Computed values

When coherently strained Pd on Au(111) (3 ML film) is calculated with r2SCAN+rVV10, the work function is 5.08 eV, the shortest distance from the first layer to substrate Au is 2.80 Å, the Bader charge per atom of the first layer is 0.02 e, the magnitude of the top layer's Hirshfeld spin moment per atom is 0.42 μB and the top layer's d-band centre relative to the Fermi level is -1.72 eV.
When nitrogen adatom layer on the silicon-terminated CoSi$_{2}$(111) surface (A = 1.12 nm²) is calculated with rev-vdW-DF2 (remark: the surface itself rearranges; lies above a mixture of thinner and denser layers in rev-vdW-DF2), the work function (3.6 per nm²) is 5.12 eV and the mean Bader charge per adsorbate (3.6 per nm²) is -1.89 e.